Simulation summary

Crystal & Symmetry & System & Functional & Remark & Result \\
\hline
Ge2As2Te5 & P-3m1 & - & DFT-LDA & without LO-TO splitting & maximum zone-center phonon frequency (no LO-TO splitting) 195 1/cm \\
AlB$_{4}$N$_{5}$ & I$\bar{4}$m2, tetragonal & +2% uniaxial strain along [110], other dimensions held & MVS & - & calculated bandgap energy 3.89 eV \\
PtLiAgSb & F$\bar{4}$3m, cubic & - & GGA-PBEsol & without LO-TO splitting & maximum zone-center phonon frequency (no LO-TO splitting) 303 1/cm \\
orthorhombic platinum monosilicide & - & +3% biaxial strain in the (100) plane, other dimensions held & mBEEF & - & N(E) within ~0.2 eV of E$_{F}$ 0.243 states/eV per atom; E$_{strained}$ − E$_{unstrained}$ 34.99 meV/atom; mean in-plane stress σ$_{∥}$ (positive = tensile) 11.75 GPa \\